First-principles data

* Zn4Ag3 (I4/mmm): r2SCAN volume 15.4 A^3/atom
* Pt3YLa2Ge4 (P-4m2): r2SCAN volume 21.2 A^3/atom
* NaLi2CuS2 (Ibam): r2SCAN volume 17.9 A^3/atom
* Ag4LaSi2 (Cmmm): r2SCAN volume 19.1 A^3/atom